First-principles data

MgRu in P4/mmm, no spin | r²SCAN | calculated density: 6.82 g/cm^3 | crystal binding energy relative to isolated atoms: 3.75 eV atom⁻¹ | D(EF): 1.408 per eV per atom
Ba4NiO5 in #129 | r2SCAN+U | total magnetic moment per atom: 0.00 Bohr magnetons per atom
Ca3VO4 in I4/mmm | r2SCAN+U | shear modulus G: 87 GPa | Young's modulus E: 214 GPa
Zr2Co6B in #225 | r2SCAN+DMFT at 600 K with a fixed double counting, paramagnetic, with an assumed rate for phonons (remark: with mostly assumed scattering) | dc resistivity ρ at T = 600 K (DMFT): 50 micro-ohm cm
Sc3GaN in #221 | r²SCAN | shear modulus G: 95 GPa | Young's modulus E: 225 GPa
LiCrSb4O8 in #117 | r²SCAN | shear modulus G: 20 GPa | Young's modulus E: 55 GPa
ZnBe4(CN2)5 in #82 | r2SCANh | calculated bandgap: 4.87 eV
Li2CaSn2Te4 in #160 | r2SCANh | calculated bandgap: 1.32 eV
LiGa2AsS2 in I-4m2 | HSE | valence-band Nv*K* at the HSE06 level: 1.2 | HSE06 hole effective mass along the lightest direction: 0.49 m₀ | largest principal hole effective mass (HSE06): 1.64 m₀ | HSE06 minimum direct VB1–VB2 splitting near the VBM: 0.12 eV | assured hole Fermi surface complexity factor (HSE06): 1.2 | assured hole DOS mass mdh calculated with the HSE06 hybrid functional: 0.74 m₀
HfZrAl6 in P4/mmm | GGA-PBEsol | cell volume per atom: 17.1 Å3/atom
LaSi2 in #191 | GGA-PBEsol | total magnetic moment per atom: 0.00 Bohr magnetons per atom
Li2PtSb in #216 | r²SCAN | total magnetic moment per atom: 0.00 Bohr magnetons per atom
Cu2HgSiTeS3 in #8 | Boltzmann equation in r2SCAN | off-diagonal share of the lattice thermal conductivity at 300 K from r2SCAN Boltzmann transport: 10.51 % | lattice thermal conductivity anisotropy ratio κ_max/κ_min at 300 K (BTE, r2SCAN): 1.58 | smallest eigenvalue of the κL tensor at 300 K (r2SCAN-BTE): 0.75 W/(m·K) | mean relative spectral width of the phonon modes at 300 K from Boltzmann transport theory at the r²SCAN level: 4.89 % | directionally averaged lattice thermal conductivity κL at 300 K from the r2SCAN phonon BTE: 0.99 W/(m·K)
Zr4B6S in #194 | r²SCAN | electrical resistivity due to phonon scattering at 300 K in the direction of highest conductivity, calculated with r²SCAN: 7.69 micro-ohm cm | resistivity anisotropy ρ_max/ρ_min (r2SCAN): 2.75 | electrical resistivity due to phonon scattering at 77 K, calculated with Ziman's formula and the r2SCAN functional: 0.57 micro-ohm cm | r2SCAN relative temperature coefficient of the electron-phonon resistivity, d(ln ρ)/dT, at 300 K: 0.477 % per K | τ_Drude (300 K, r2SCAN): 39.6 fs | unscreened plasma frequency ωp from the r²SCAN functional: 3.56 eV
Li3CaY12O12N4 in Im-3m | r²SCAN | variation of reflectance R with polarisation at 633 nm: 0 points | avg. imaginary dielectric constant from band-to-band transitions (800–2500 nm): 1.7 | spectrally averaged (700–1350 nm) volume-normalised absorption of a small nanosphere in water: 23.6 μm² per μm³ | spectrally averaged (400–700 nm) volume-normalised absorption of a small nanosphere in water: 36.5 μm² per μm³
KBaBiWO6 in #8 | r²SCAN | cell volume per atom: 15.3 Å3/atom
V2BN in #63, (010)-oriented surface | r²SCAN | surface energy γ: 1.52 J/m^2
HfZr2GeO8 in #121 | r²SCAN | cell volume per atom: 10.9 Å3/atom
MgCuZn in Imma | r²SCAN | E_form: -0.21 eV atom⁻¹
KRuO3 in #194 | HSE06, on the structure from r2SCAN, of the electrons alone, at long wavelengths | refractive index n: 3.014 | birefringence Δn: 0.166
Bi3Rh3O11 in #164 | r²SCAN | cell volume per atom: 12.2 Å3/atom
YRhN2 in #166 | r²SCAN | cell volume per atom: 11.5 Å3/atom
stannite-type Cu2HgSiTe4 | HSE | total magnetic moment per atom: 0.00 Bohr magnetons per atom
calcite CaCO3 in R-3c | r²SCAN | electronic dielectric permittivity εel (r2SCAN meta-GGA): 2.63; vs experimental value: electronic permittivity = 2.182 (calcite, along c, extrapolated from visible refractive index, refractive index dispersion)